Calculated properties

We ran HSE06 on Au on In's site in bixbyite In2O3 [Ia-3] (charge +1, spin 1/2, on the In site with 6 O at a mean 2.18 Å, about Ci symmetry, nucleus: In with 6 O at 2.12 to 2.27 Å, 3.38 Å from the atom with the most spin, mean of 2 alike) (remark: this charge is never the stable one; the isotropic part lacks core polarization) and found that its smallest-magnitude principal value of the ¹¹⁵In hyperfine tensor is -46.0 MHz, its A(¹¹⁵In) principal value (second largest in magnitude) is -48.7 MHz and its principal ¹¹⁵In hyperfine coupling constant of largest magnitude is -49.9 MHz.